First-principles data

Crystal & Symmetry & Functional & Lowest optical phonon at the zone centre (negative if imaginary) [cm⁻¹] \\
\hline
AgCuIn$_2$Te$_4$ & I$\bar{4}$, tetragonal & DFT-PBEsol & 39.47 \\
Zr$_2$NbC & P$\bar{6}$m2, hexagonal & SevenNet-0 (machine-learned potential) & 28.62 \\